Relaxed structures from a DFT study of the gas-phase protolysis MoI4 + (CH3)2NNH2 → Mo(CH3N(CH3)NH)I3 + HI

They can include metastable forms and fragments. Learned potentials proposed many of the starting structures.

A free molecule (2 C, 7 H, 3 I, 1 Mo and 2 N atoms, triplet), relaxed in ωB97X-D3(BJ):
15
pbc="F F F"
Mo -0.793 1.245 1.127
C 1.411 -0.978 0.171
H 2.246 -0.454 -0.313
H 1.373 -2.024 -0.178
H 1.554 -0.952 1.256
N 0.162 -0.285 -0.164
C -0.144 -0.338 -1.597
H -1.089 0.182 -1.792
H -0.212 -1.388 -1.933
H 0.655 0.172 -2.151
N -0.907 -0.607 0.689
H -1.628 -1.218 0.318
I -1.187 3.034 -0.697
I -2.743 1.794 2.742
I 1.302 1.815 2.522

A free molecule (2 C, 7 H, 3 I, 1 Mo and 2 N atoms, singlet), relaxed in ωB97X-D3(BJ):
15
pbc="F F F"
Mo 0.352 0.23 1.778
C 0.73 0.477 -1.362
H 0.27 1.416 -1.697
H 1.721 0.704 -0.952
H 0.819 -0.217 -2.216
N -0.111 -0.116 -0.316
C -1.453 -0.464 -0.802
H -1.377 -1.131 -1.677
H -1.979 0.46 -1.079
H -2.003 -0.964 0.001
N 0.488 -1.141 0.44
H 1.314 -1.565 0.026
I 1.559 2.499 1.553
I 1.714 -0.863 3.691
I -2.044 0.673 2.612

The reactants' complex (2 C, 8 H, 4 I, 1 Mo and 2 N atoms, triplet), relaxed in ωB97X-D3(BJ):
17
pbc="F F F"
Mo 1.768 0.421 0.049
I 4.166 1.24 0.523
I 2.241 -1.605 1.754
I 2.018 -0.865 -2.18
I 1.251 2.864 -0.954
C -0.93 -1.473 0.278
H -0.284 -1.948 1.023
H -0.877 -2.061 -0.648
H -1.973 -1.417 0.631
N -0.431 -0.126 -0.045
C -1.368 0.536 -0.968
H -2.392 0.503 -0.559
H -1.05 1.565 -1.159
H -1.324 -0.02 -1.914
N -0.085 0.658 1.101
H -0.207 0.152 1.974
H -0.522 1.577 1.094
